ordered NiGe0.5Si0.5 (space group P4/nmm, tetragonal), -1.5% biaxial strain in the (001) plane | DFT (r2SCAN) | mean in-plane stress, positive in tension -4.341 GPa
rubidium gallium hafnium oxide RbGaHf2O6 (space group P4/mmm, tetragonal), +1.5% biaxial strain in the (110) plane | DFT (r2SCAN) | mean in-plane stress, positive in tension 4.761 GPa
niobium cobalt selenide NbCoSe2 (space group P-4m2, tetragonal), +2.4% biaxial strain in the (001) plane | r2SCAN+rVV10 | mean in-plane stress, positive in tension 3.123 GPa
CaPdBN (space group P4/nmm), +1% biaxial strain in the (110) plane | DFT-PBEsol | mean in-plane stress, positive in tension 3.008 GPa
ytterbium scandium rhodium telluride YbScRh2Te2 (space group P-4m2, tetragonal), +1% biaxial strain in the (001) plane, other dimensions held | DFT-PBEsol | mean in-plane stress, positive in tension 2.351 GPa
intermetallic WFe2Ni (space group P4/mmm, tetragonal), -0.8% biaxial strain in the (001) plane | DFT (r2SCAN) | mean in-plane stress, positive in tension -2.837 GPa
intermetallic CrMn2Co (space group Fm-3m, cubic), +0.8% biaxial strain in the (110) plane | DFT (r2SCAN) | mean in-plane stress, positive in tension -0.891 GPa
intermetallic CoPd5 (space group R32, rhombohedral), -3% biaxial strain in the (0001) plane | DFT (r2SCAN) | mean in-plane stress, positive in tension -10.93 GPa
PbMgSn3Se2Te3 (space group Amm2), -1% biaxial strain in the (001) plane | DFT-PBEsol | mean in-plane stress, positive in tension -1.487 GPa
In4GaAsSb4 (space group Imm2), -0.8% biaxial strain in the (001) plane | DFT (r2SCAN) | mean in-plane stress, positive in tension -0.568 GPa
Na2ZrSeO6 (space group R-3), +2% biaxial strain in the (0001) plane, other dimensions held | DFT (r2SCAN) | mean in-plane stress, positive in tension 6.992 GPa
lanthanum yttrium hafnium oxide LaY3Hf4O14 (space group R-3m, rhombohedral), -1.5% biaxial strain in the (0001) plane | DFT (r2SCAN) | mean in-plane stress, positive in tension -5.732 GPa
Cd5HgS3TeSe2 (space group Cm, monoclinic), -2.4% biaxial strain in the (001) plane, other dimensions held | DFT (r2SCAN) | mean in-plane stress, positive in tension -3.082 GPa
ordered Si0.5Ge1.5N2O (space group P1, triclinic), +1.5% biaxial strain in the (001) plane | DFT (r2SCAN) | mean in-plane stress, positive in tension 3.577 GPa
SnSi3O8 (space group C2), +4.5% biaxial strain in the (001) plane | MACE-MPA-0+D3(BJ) (machine-learned potential) | mean in-plane stress, positive in tension 0.900 GPa
Sc2ZnSb4 (space group P-4m2), -0.8% biaxial strain in the (001) plane | DFT-PBEsol | mean in-plane stress, positive in tension -0.913 GPa
ordered In0.625Ga0.375Te (space group Pm, monoclinic), +1% biaxial strain in the (001) plane | DFT (LDA) | mean in-plane stress, positive in tension 0.955 GPa
Mg3Pd4Ga2 (space group P-3m1), +2.4% biaxial strain in the (0001) plane, other dimensions held | DFT (r2SCAN) | mean in-plane stress, positive in tension 5.884 GPa
intermetallic Cd2Zn3Ga3 (space group R32, rhombohedral), +2% biaxial strain in the (0001) plane | DFT-PBEsol | mean in-plane stress, positive in tension 0.413 GPa
calcium antimonide CaSb (space group P63/mmc, hexagonal), +4.5% biaxial strain in the (0001) plane | hybrid DFT (HSE06) | mean in-plane stress, positive in tension 3.459 GPa
silver nickel vanadium sulfide AgNi2VS4 (space group P-42m, tetragonal), -1% biaxial strain in the (001) plane | DFT-PBEsol | mean in-plane stress, positive in tension -1.058 GPa
ordered Ta0.1Nb0.9 (space group P4/mmm, tetragonal), -1% biaxial strain in the (001) plane | DFT (r2SCAN) | mean in-plane stress, positive in tension -2.141 GPa
strontium copper palladium phosphide Sr2CuPd3P4 (space group P-4m2, tetragonal), +3% biaxial strain in the (001) plane | DFT (r2SCAN) | mean in-plane stress, positive in tension 3.809 GPa
Cu5AuAg2In6Sn2 (space group Fmm2), +1.2% biaxial strain in the (010) plane | DFT-PBEsol | mean in-plane stress, positive in tension 1.119 GPa